1. Mn4PSb3 (Pm): GGA-PBEsol a-axis lattice constant 5.847 Å, b-axis length 3.514 Å, unit cell dimension c 6.183 Å, D_calc 8.052 g/cm³, ⟨d_NN⟩ 2.423 Å, avg. distance from Sb to its 6 NNs 2.622 Å
2. fluorite-type CoSi2, Rh-for-Si substitution, 1/16 substitution: optB88-vdW near-Fermi-level density of states (DOS, window half-width ≈ 0.4 eV) 0.381 states/eV per atom